compound  symmetry  case  functional  remark  net magnetization [μB/atom]  expt.
CoPd7  Fm-3m  -  r²SCAN  doubtful  0.57  -
RbCrTeS  Cm  -  HSE  -  0.75  -
monoclinic V-Mn compound VMn2  #12  constrained to the VMo2 lattice  MS-B86bl  doubtful  1.42  -
cubic Sc-Ir-Co compound Sc2IrCo  #225  -  GGA-PBEsol  -  0.05  -
cubic Cr-Co-Al compound CrCo2Al  #225  +2% biaxial (001) strain at constant perpendicular cell length  rSCAN  -  0.75  unstrained CrCo2Al (L2_1, Fm-3m): saturation moment per atom 0.375 μB (polycrystal, annealed 1200 K, 24 h)
tetragonal Fe-Co-Sn compound FeCo2Sn4  #139  -  GGA-PBEsol  -  0.27  -
orthorhombic NiCuC4N4  #63  -  HSE06+D3(BJ)  -  0.10  -
VRuO4  Cmmm  on the lattice of TaRuO4  HSE  -  0.50  -